amorphous InGaZnO4 (cooled at 3 K/ps), In atom (bonded to 6 O; 2.78 Å from the defect) at an O vacancy (charge +2; the missing O was bonded to 2 In, 1 Ga and 1 Zn; nearest metals In at 2.0 Å, Zn at 2.1 Å, Ga at 2.3 Å, In at 2.8 Å and In at 2.8 Å)
functional: r2SCAN
remark: such values missed their lab check, which had only other elements; a learned potential made the glass; includes a lasting rearrangement of the glass
quadrupole coupling C_Q of ¹¹⁵In: 325 MHz
field-gradient asymmetry η: 0.45

In-Ga-Zn oxide (amorphous, 3:1:2 metal atomic ratio), In atom (bonded to 5 O; 3.40 Å from the defect) at interstitial H (charge -1; as H on metal; nearest metals In at 1.7 Å, Ga at 2.9 Å, In at 3.0 Å, In at 3.4 Å and In at 3.4 Å)
functional: r2SCAN
remark: such values missed their lab check, which had only other elements; a learned potential made the glass; usually not the lowest form at this charge
quadrupole coupling C_Q of ¹¹⁵In: -208 MHz
field-gradient asymmetry η: 0.10

In-Ga-Zn oxide (amorphous, 10:1:1 metal atomic ratio), In atom (bonded to 5 O at 2.08 to 2.19 Å), defect-free, quenched sample 1
functional: r2SCAN with semicore states
remark: such values missed their lab check, which had only other elements; a learned potential made the glass
quadrupole coupling C_Q of ¹¹⁵In: 203 MHz

In-Ga-Zn oxide (amorphous, 2:1:1 metal atomic ratio), In atom (bonded to 4 O; to 6 O without the defect; 3.35 Å from the defect) at interstitial H (charge -1; as a hydroxyl; nearest metals Zn at 2.5 Å, Zn at 2.6 Å, In at 2.6 Å, In at 2.8 Å and Ga at 2.8 Å)
functional: HSE06 on r2SCAN geometries
remark: such values missed their lab check, which had only other elements; a learned potential made the glass; metals trap two of the electrons, and in HSE06 such forms are almost never as stable as charge +1; includes a lasting rearrangement of the glass
quadrupole coupling C_Q of ¹¹⁵In: -150 MHz

amorphous In₂O₃ (a-In₂O₃), In atom (neighbours O at 2.06, 2.14 and 2.17 Å; H at 1.78 and 2.20 Å; nearest metal In at 3.35 Å; 1.78 Å from the defect) at an O vacancy holding two H (charge 0; as two H on metals; the missing O was bonded to 4 In; nearest metals In at 2.0 Å, In at 2.1 Å, In at 2.9 Å, In at 3.2 Å and In at 3.6 Å)
functional: HSE06 on r2SCAN geometries
remark: such values missed their lab check, which had only other elements; a learned potential made the glass; the structure isn't a minimum in HSE06
quadrupole coupling C_Q of ¹¹⁵In: 221 MHz
field-gradient asymmetry η: 0.65

amorphous In-Ga-Zn oxide (In:Ga:Zn = 3:1:1), In atom (bonded to 6 O; 2.50 Å from the defect) at an O vacancy holding two H (charge +2; as one H on metal and a hydroxyl; the missing O was bonded to 3 In; nearest metals In at 1.8 Å, In at 2.5 Å, In at 2.7 Å, Zn at 3.3 Å and In at 3.5 Å)
functional: HSE06 on r2SCAN geometries
remark: such values missed their lab check, which had only other elements; a learned potential made the glass
quadrupole coupling C_Q of ¹¹⁵In: -316 MHz

amorphous In-Ga-Zn oxide (In:Ga:Zn = 4:1:1), In atom (bonded to 5 O; to 6 O without the defect; 2.83 Å from the defect) at an O vacancy holding one H (charge +1; as H on metal; the missing O was bonded to 3 In and 1 Ga; nearest metals In at 2.2 Å, In at 2.3 Å, Zn at 2.8 Å, In at 2.8 Å and Ga at 3.3 Å)
functional: r2SCAN
remark: such values missed their lab check, which had only other elements; a learned potential made the glass
quadrupole coupling C_Q of ¹¹⁵In: 137 MHz
field-gradient asymmetry η: 0.56

amorphous In-Ga oxide (In:Ga = 3:1), In atom (bonded to 6 O; 3.75 Å from the defect) at an O vacancy holding two H (charge 0; as two H on metals; the missing O was bonded to 2 In and 2 Ga; nearest metals Ga at 2.1 Å, In at 2.1 Å, Ga at 2.2 Å, In at 2.5 Å and Ga at 3.3 Å)
functional: r2SCAN
remark: such values missed their lab check, which had only other elements; a learned potential made the glass
quadrupole coupling C_Q of ¹¹⁵In: -246 MHz
field-gradient asymmetry η: 0.80

amorphous In-Ga-Zn oxide (In:Ga:Zn = 3:2:1), In atom (bonded to 5 O and 1 H; to 6 O without the defect; 2.29 Å from the defect) at an O vacancy holding one H (charge -1; as H on metal; the missing O was bonded to 3 In and 1 Ga; nearest metals Ga at 2.0 Å, In at 2.3 Å, In at 2.3 Å, In at 2.8 Å and Zn at 3.5 Å)
functional: LAK on r2SCAN geometries
remark: such values missed their lab check, which had only other elements; a learned potential made the glass; it may ionize in a larger cell; metals trap two of the electrons, and in HSE06 such forms are almost never as stable as charge +1; includes a lasting rearrangement of the glass
quadrupole coupling C_Q of ¹¹⁵In: 189 MHz

amorphous In-Ga-Zn oxide (In:Ga:Zn = 2:1:2), In atom (bonded to 5 O at 2.05 to 2.27 Å), defect-free, quenched sample 4
functional: HSE06 on r2SCAN geometries
remark: such values missed their lab check, which had only other elements; a learned potential made the glass
quadrupole coupling C_Q of ¹¹⁵In: 267 MHz

amorphous In-Zn oxide (In:Zn = 1:3), In atom (bonded to 5 O; 3.27 Å from the defect) at interstitial H (charge -1; as a hydroxyl; nearest metals Zn at 2.2 Å, Zn at 2.4 Å, Zn at 2.4 Å, In at 2.6 Å and Zn at 2.7 Å)
functional: r2SCAN
remark: such values missed their lab check, which had only other elements; a learned potential made the glass; it may ionize in a larger cell; metals trap two of the electrons, and in HSE06 such forms are almost never as stable as charge +1; includes a lasting rearrangement of the glass
quadrupole coupling C_Q of ¹¹⁵In: 193 MHz
field-gradient asymmetry η: 0.41

In-Ga-Zn oxide (amorphous, 4:2:3 metal atomic ratio), In atom (bonded to 5 O; 2.59 Å from the defect) at interstitial H (charge +1; as a hydroxyl; nearest metals Zn at 2.4 Å, In at 2.5 Å, Zn at 2.5 Å, In at 2.6 Å and In at 2.6 Å)
functional: LAK on r2SCAN geometries
remark: such values missed their lab check, which had only other elements; a learned potential made the glass; the sign means little, as η is near 1
quadrupole coupling C_Q of ¹¹⁵In: -196 MHz

amorphous oxide of In and Zn in the atomic ratio 1:1, In atom (bonded to 5 O; to 6 O without the defect; 2.53 Å from the defect) at an O vacancy holding two H (charge 0; as two H on metals; the missing O was bonded to 4 In; nearest metals In at 2.1 Å, In at 2.1 Å, In at 2.3 Å, In at 2.5 Å and In at 3.5 Å)
functional: HSE06 on r2SCAN geometries
remark: such values missed their lab check, which had only other elements; a learned potential made the glass; includes a lasting rearrangement of the glass
quadrupole coupling C_Q of ¹¹⁵In: -226 MHz